Simulation summary

r²SCAN+rVV10 gives the band of the symmetric N-C stretch of CH3 bonded to N (2 modes per cell) at the reacting site after the step O-H* + Mo(NMe2)4 → O-Mo(NMe2)3* + HNMe2 on SiO2(101) (α-cristobalite, 4.9 single silanols/nm²) (simulation cell of 1.6 nm²) (remark: not checked against measurements; the product may have lower forms) an infrared intensity I⊥ (per cell, field perpendicular to the surface plane) of 29 km/mol.
HSE06 on r²SCAN geometries gives an O atom (bonded to 3 Ga; 3.60 Å from the defect) at interstitial H (charge -1; as a hydroxyl; nearest metals Ga at 2.5 Å, In at 2.7 Å, Ga at 2.7 Å, Ga at 2.9 Å and Ga at 2.9 Å) in amorphous In-Ga-O with In:Ga = 1:5 (remark: such values missed their lab check; a learned potential made the glass; metals trap two of the electrons, and in HSE06 such forms are almost never as stable as charge +1) a ¹⁷O QCC (C_Q) of 6.33 MHz.
harmonic transition-state theory on r²SCAN+rVV10//rev-vdW-DF2 gives the reaction Mo(CH2CHCH2)Cp(CO)2* + O* → Mo(CH2CHCH2)Cp(CO)* + CO2* on Mo(110) precovered with 4.6 O per nm² (A = 1.75 nm²) (remark: the same calculation in rev-vdW-DF2 missed its lab check on clean surfaces' barriers; the barrier may be too high, as the path starts above the reactants' lowest state; may be too fast, as any rise to the separated fragments isn't counted) a log10(kf/s⁻¹) at 200 °C, per site at unit coverages of -15.9, a log10(kf/s⁻¹) at 300 °C, per site at unit coverages of -10.8 and a log10(kf/s⁻¹) at 400 °C, per site at unit coverages of -7.3.
r²SCAN on HSE06 geometries gives Ni on Si's site in 3C-SiC (F-43m) (3C polytype, charge -1, spin 3/2, about Td symmetry, nucleus: Si with 4 C at 1.85 to 1.90 Å, 3.07 Å from the atom with the most spin, mean of 12 alike) a Voronoi spin population of the atom of 0.015 electrons.
r²SCAN predicts that a Ga atom (neighbours O at 1.84, 1.84 and 1.86 Å; nearest metal Ga at 2.70 Å; 1.93 Å from the defect) with the most spin in its sphere at an O vacancy holding one H (charge 0; as H on metal; the missing O was bonded to 3 Ga and 1 Zn; nearest metals Ga at 1.6 Å, Ga at 1.9 Å, Ga at 2.0 Å, Zn at 2.6 Å and Ga at 3.5 Å) in amorphous Ga-Zn oxide (Ga:Zn = 5:1) (remark: a learned potential made the glass; this form is never the stable one in HSE06) has a spin-up minus spin-down s-electron count in the atomic PAW sphere of 0.105 electrons, a p component of the local spin magnetization in the PAW sphere of 0.113 electrons and a d component of the site-projected spin magnetisation (PAW sphere) of 0.014 electrons.
transition-state theory on rev-vdW-DF2//r²SCAN+rVV10 gives the etch step (*Si)(*SiH)2SiCl + HF(g) → (*Si)(*SiH)SiClF + *SiH2 (HF breaking the Si-Si chain bond) on Si(110), with one H on each top Si atom (1.25 nm² cell) (remark: r2SCAN+rVV10 missed its lab check on barriers) a log₁₀[r(1 Torr, 25 °C)/s⁻¹] for reaction from the gas phase (r per free site) of -26.2, a log₁₀[r(1 Torr, 250 °C)/s⁻¹] for reaction from the gas phase (r per free site) of -13.7, a log₁₀[r(1 Torr, 600 °C)/s⁻¹] for reaction from the gas phase (r per free site) of -6.9, a log base 10 of the per-second reaction rate constant of the adsorbed species at 25 °C of -20.3 and a log base 10 of the per-second reaction rate constant of the adsorbed species at 250 °C of -6.6.
r²SCAN gives interstitial O atom in the vicinity of the a-SiO2/a-InGaZnO4 interface (on the a-SiO2 side, 1.8 Å from interface 1, bonds to Si: 2 at charge +2, 2 at charge -2) (remark: one site in one model; a metastable level in HSE06; the same calculation in HSE06 missed its lab check) a thermodynamic charge-state transition energy (0/-1) measured from the valence band top of amorphous InGaZnO4 of 1.06 eV and a thermodynamic charge-state transition energy (-1/-2) measured from the valence band top of amorphous InGaZnO4 of 1.38 eV.
PW6B95-D3(BJ)//ωB97X-D3(BJ) predicts that the pre-reaction complex of the gas-phase protolysis Pt(OH)F5 + H2O → Pt(OH)2F4 + HF (total spin 1) (remark: not checked against measurements; strong spin-orbit coupling is left out) has a H − H(separated reactants) at 298 K of -47.8 kJ mol⁻¹.
ωB97M-V//ωB97X-D3(BJ) predicts that the gas-phase dissociative ionization e⁻ + Zr(NHMe)(NMe2)3 → Zr(NMe2)3⁺ + NHMe + 2 e⁻ (remark: not checked against measurements) has a 0 K thermochemical threshold energy of 9.17 eV.
TASK on r²SCAN geometries predicts that 4H-SiC (P63mc) with Pb on 1.56% of the Si sites (7.6×10²⁰ cm⁻³) (periodic array of neutral dopants, site beside 4 C (hexagonal), at the undoped r2SCAN lattice, site symmetry 3m, no spin-orbit coupling) (remark: not checked against measurements; another form is close in energy, and other methods may prefer it) has an energy of the lowest split conduction-band-edge level in the doped crystal relative to the undoped edge of -0.011 eV, an unfolding weight of the lowest-energy CBM sublevel of 31 %, a doping-induced shift of the second-lowest level of the split conduction band edge of 0.033 eV and a spectral weight of the first excited sublevel of the split conduction band minimum (CBM) of 63 %.
r²SCAN gives the gallium–tantalum complex (Ga_Hf–Ta_Hf) in HfZrO4 (Pc) (polar orthorhombic phase, alternating Hf/Zr (001) layers, charge state 0) (remark: such values missed their lab check, which had only other elements) a ΔEB(Zr 3d) w.r.t. perfect bulk (initial-state approx., 1 atom, 4.9 Å from defect center) of 0.15 eV and a ΔEB(Hf 4f) w.r.t. perfect bulk (initial-state approx., 1 atom, 5.5 Å from defect center) of -0.13 eV.
r²SCAN gives an In atom (bonded to 6 O; 3.11 Å from the defect) at interstitial H (charge -1; as H on metal; nearest metals In at 1.7 Å, In at 2.5 Å, In at 3.1 Å, In at 3.3 Å and In at 3.4 Å) in amorphous In-Zn-O with In:Zn = 5:1 (remark: such values missed their lab check, which had only other elements; a learned potential made the glass; usually not the lowest form at this charge; includes a lasting rearrangement of the glass) a quadrupole coupling constant C_Q of ¹¹⁵In of -335 MHz and a quadrupole asymmetry parameter η of 0.64.
r²SCAN gives an O atom (bonded to 3 In and 1 Zn; 2.43 Å from the defect) at an O vacancy holding one H (charge -1; as H on metal; the missing O was bonded to 1 In, 1 Ga and 1 Zn; nearest metals Ga at 1.5 Å, In at 1.8 Å, Zn at 2.1 Å, In at 3.6 Å and In at 3.6 Å) in amorphous InGaZnO_x (In/Ga/Zn molar ratio 2/1/1) (remark: such values missed their lab check; a learned potential made the glass; it may ionize in a larger cell; metals trap two of the electrons, and in HSE06 such forms are almost never as stable as charge +1; the sign means little, as η is near 1) a ¹⁷O QCC (C_Q) of -3.28 MHz and a quadrupole asymmetry parameter η of 0.91.
PBEsol on HSE06+D3(BJ) geometries gives an O dangling bond (backed by two Hf) (charge -1; 1.2 Å into the amorphous HfO2 from the interface; nearest its centre are O at 0.0 Å, Hf at 2.0 Å and Hf at 2.0 Å) in a stack of amorphous HfO2 on monolayer MoS2 (remark: atoms' shifts narrowly missed their lab check; one small model of the interface) a defect-induced initial-state ΔEB(Hf 4f) for one atom at a distance of 3.6 Å from the defect center of -0.21 eV, a defect-induced initial-state ΔEB(Hf 4f) for one atom at a distance of 3.8 Å from the defect center of -0.23 eV and a defect-induced initial-state ΔEB(O 1s) for one atom at a distance of 3.9 Å from the defect center of -0.31 eV.
r²SCAN on HSE06 geometries gives Mg on Ga's site next to a vacancy of P in zinc-blende GaP (F-43m) (charge -1, spin 1/2, about Cs symmetry, nucleus: P with 4 Ga at 2.36 to 2.41 Å, 2.41 Å from the atom with the most spin) (remark: the isotropic part lacks core polarization) an isotropic hfcc a(³¹P) of 63.8 MHz and an axial hyperfine parameter b of phosphorus-31 (with A∥ = a + 2b) of 7.31 MHz.
PBE0-D3(BJ)//ωB97X-D3(BJ) predicts that the reactant complex of the gas-phase ligand exchange Co(acac)2 + BCl3 → Co(acac)Cl + BCl2OC(CH3)(CHC(CH3)(O)) (quartet; acac: acetylacetonate) (remark: not checked against measurements) has a H − H(separated reactants) at 298 K of -22.7 kJ mol⁻¹.
harmonic transition-state theory on r²SCAN+rVV10//rev-vdW-DF2 gives dissociation of adsorbed SiHCl3 into SiCl3* and H* on the Ni/Si-terminated (111) surface of NiSi at an EtCp precoverage of 1.9 nm⁻² (A = 1.54 nm²) (remark: the same calculation in rev-vdW-DF2 missed its lab check on clean surfaces' barriers; the saddle is mainly another motion than the bond's breaking; may be too fast, as any rise to the separated fragments isn't counted) a base-10 logarithm of the forward reaction rate constant in s⁻¹ at 200 °C of 9.0, a base-10 logarithm of the forward reaction rate constant in s⁻¹ at 300 °C of 9.5 and a base-10 logarithm of the forward reaction rate constant in s⁻¹ at 400 °C of 9.9.
HSE gives the zirconium–oxygen complex (Zr_La–O_i) in hexagonal La2O3 (P-3m1) (charge 0, spin 1/2, about Cs symmetry, nucleus: O with 1 O at 2.12 Å and 5 La at 2.42 to 2.99 Å, with the most spin) (remark: this charge is never the stable one) a ¹⁷O HFC principal value Aii (lowest in magnitude) of -26.1 MHz, a principal component of A(¹⁷O) with the second-largest magnitude of -26.1 MHz, a ¹⁷O A-tensor eigenvalue of largest magnitude of -259 MHz and a core correction A1c to the ¹⁷O Fermi-contact hyperfine coupling of 67.9 MHz.
GGA-PBEsol gives perovskite CaTiO3 with 4 Nd for Ca and 4 Al for Ti in 8 formula units (one quasi-random cell, stress-free, space group P1) (remark: not checked against measurements; 4f levels left out) a theoretical VBM–CBM gap of 2.59 eV.
ωB97M-V//ωB97X-D3(BJ) gives the product complex of the gas-phase reaction Hf(CH3)2Cp2 + HOSiH2OSiH2OH → Hf(OSiH2OSiH2OH)(CH3)2Cp + CpH (singlet; path: direct proton transfer from the second OH; second reactant: a molecular model of a pair of neighbouring silanols; surface modeled: silica) (remark: not checked against measurements) a H − H(separated reactants) at 298 K of -49.7 kJ mol⁻¹.
r²SCAN ΔSCF gives an In atom (neighbours O at 2.04, 2.13, 2.22, 2.43 and 2.60 Å; H at 1.79 Å; nearest metal Ga at 3.14 Å; 1.79 Å from the defect) at interstitial H (charge -1; as H on metal; nearest metals In at 1.8 Å, Ga at 1.9 Å, Ga at 2.3 Å, In at 2.6 Å and Ga at 3.7 Å) in amorphous InGaZnO_x (In/Ga/Zn molar ratio 3/2/1) (remark: not checked against measurements; a learned potential made the glass; usually not the lowest form at this charge; includes a lasting rearrangement of the glass; without the cell's charged background, about 0.2 eV higher per unit of positive charge) an In 3d core-level binding energy shift relative to the In average in the defect-free film of 0.26 eV.
optB88-vdW//rev-vdW-DF2 gives the reaction Co(acac)2* → Co(CH3C(O)CHC(CH2)O)(acac)* + H* on Si-terminated CoSi2(111) precovered with 2.7 acac per nm² (1.49 nm² cell, acac: acetylacetonate) (remark: the same calculation in rev-vdW-DF2 missed its lab check on clean surfaces' barriers; the barrier may be far too high, as the path may not begin at the reactant's lowest pose; the surface itself rearranges; the layer rearranges into a higher form than its reference, and a lower one may exist; the search may have missed a lower arrangement of the layer) a transition-state level on the energy profile, with the gas-phase reactant as zero of 0.69 eV.
ωB97M-V/SMD//B3LYP-D4 predicts that the second intermediate in the aqueous cleavage of the Si-H bond of Si(SiH3)F2-H (a cluster model of silicon) by acid hydrolysis with H3O⁺ (3 further explicit waters, etchant at 1 mol/L, associative path; at this point: adduct) has a Wiberg bond index of the Si–H bond to the leaving group of 0.86, a net atomic charge of the silicon centre from intrinsic atomic orbitals of 1.31 e, an IAO atomic charge on the departing H atom of -0.21 e and a Wiberg bond index (WBI) for the new Si-O bond of 0.63.
r²SCAN+rVV10//rev-vdW-DF2 predicts that the reaction Hf(CH3)2Cp2* → Hf(cyclo[CCHCHCHCH])(CH3)2(Cp)* + H* on Si-terminated HfSi(210) (axes b < c < a) (remark: this method puts whole depositions too far uphill; an adsorbate's ring lies on the surface, and has nearly left its metal) has a reaction energy at infinite separation of the adsorbed species of -0.47 eV.